First-principles data

1. La6UO12 (R-3, rhombohedral): DFT-PBEsol hole conductivity effective mass (directional harmonic mean) 3.914 m_e
2. Na3VTe4 (P-43m, cubic), same cell size and shape as Ag3VTe4: DFT (r2SCAN) hole conductivity effective mass (directional harmonic mean) 1.172 m_e
3. ordered Mg0.4Zn0.6O (Imm2, orthorhombic): DFT (r2SCAN) (remark: doubtful) hole conductivity effective mass (directional harmonic mean) 0.917 m_e
4. C9H8BrNO2 (P-1, triclinic), P = 2 GPa: r²SCAN+D4 hole conductivity effective mass (directional harmonic mean) 1.138 m_e
5. Cd5Be3S7Te (Cm, monoclinic): GLLB-SC hole conductivity effective mass (directional harmonic mean) 0.607 m_e
6. Sr3HfZrO7 (I4mm): DFT (r2SCAN) hole conductivity effective mass (directional harmonic mean) 1.406 m_e
7. ordered In0.8Ga0.2P0.6As0.4 (Imm2, orthorhombic): DFT (r2SCAN) hole conductivity effective mass (directional harmonic mean) 0.130 m_e
8. pyrochlore lanthanum zirconate, (001) in-plane biaxial strain of +2%, no out-of-plane cell relaxation: DFT-PBEsol hole conductivity effective mass (directional harmonic mean) 0.808 m_e, elastic strain energy 13.22 meV/atom, mean in-plane stress (negative in compression) 7.218 GPa
9. BaTeCl6 (C2): DFT-PBEsol hole conductivity effective mass (directional harmonic mean) 0.567 m_e
10. Sr4PbTe5 (I4/mmm, tetragonal): LAK hole conductivity effective mass (directional harmonic mean) 0.246 m_e
11. CF5NS2 (P-1, triclinic): rev-vdW-DF2 (remark: doubtful: two programs disagree under rev-vdW-DF2) hole conductivity effective mass (directional harmonic mean) 5.263 m_e
12. ordered Ba0.75Ca0.25O (Cmmm, orthorhombic): TPSS hole conductivity effective mass (directional harmonic mean) 0.939 m_e